First-principles data

Compound & Space group & System & Theory & Remark & N$_{p}$↑ − N$_{p}$↓ in the atom's PAW sphere [electrons] \\
\hline
monoclinic hafnium oxide & - & Al$_{\mathrm{Hf}}$-N$_{\mathrm{O}}$ complex, charge +1, spin 1/2, on the O site with 3 Hf at a mean 2.08 Å, about C1 symmetry, nucleus: O with 1 Al at 1.87 Å and 2 Hf at 2.07 to 2.10 Å, 2.47 Å from the atom with the most spin & DFT-HSE06 & this charge is never the stable one & 0.024 \\
α-Al2O3 & R-3c & Mg on Al's site next to interstitial H, charge +2, spin 1, about C1 symmetry, nucleus: O with 3 Al at 1.90 to 1.99 Å, with the most spin & DFT-HSE06 & - & 0.654 \\
alpha-quartz silica & - & As$_{\mathrm{Si}}$-F$_{\mathrm{i}}$ complex, charge +1, spin 1/2, about C1 symmetry, nucleus: O with 1 As at 1.68 Å and 1 Si at 1.68 Å, 2.38 Å from the atom with the most spin & DFT-HSE06 & - & 0.034 \\
beta-silicon nitride & P6$_{3}$/m & Va$_{\mathrm{N}}$-H$_{\mathrm{i}}$ complex, charge -3, spin 1/2, on the N site with 3 Si at a mean 1.74 Å, about Cs symmetry, nucleus: N with 3 Si at 1.68 to 1.96 Å, 1.96 Å from the atom with the most spin, mean of 2 alike & DFT-HSE06 & - & 0.011 \\